formula	case	functional	result
cyclo-C(CCH2)CHCHCHCH adsorbed on the Co/Si-terminated CoSi2(110) surface	-	rev-vdW-DF2	change in zero-point vibrational energy (ZPVE) upon adsorption 0.03 eV; adsorbate net charge from Bader charge analysis -1.96 e; Δφ on adsorption at 1.21 nm² per adsorbate -0.73 eV; highest harmonic wavenumber of the adsorbate 3085 1/cm
AlFI2 adsorbate on D0₂₃-type ZrAl3(110), Al termination	-	rev-vdW-DF2	change in zero-point vibrational energy (ZPVE) upon adsorption 0.01 eV; adsorbate net charge from Bader charge analysis -1.23 e; Δφ on adsorption at 1.47 nm² per adsorbate 0.28 eV; highest harmonic wavenumber of the adsorbate 455 1/cm
Al(hfac)(CH3)2 adsorbed on Rh(100)	hfac: hexafluoroacetylacetonate	rev-vdW-DF2	change in zero-point vibrational energy (ZPVE) upon adsorption -0.06 eV; adsorbate net charge from Bader charge analysis -0.09 e; Δφ on adsorption at 1.82 nm² per adsorbate -0.25 eV; highest harmonic wavenumber of the adsorbate 3089 1/cm
AlCpCl2 adsorbed on Al/Cu-terminated θ-CuAl2(101)	-	rev-vdW-DF2	change in zero-point vibrational energy (ZPVE) upon adsorption -0.03 eV; adsorbate net charge from Bader charge analysis -0.37 e; Δφ on adsorption at 1.41 nm² per adsorbate -0.17 eV; highest harmonic wavenumber of the adsorbate 3134 1/cm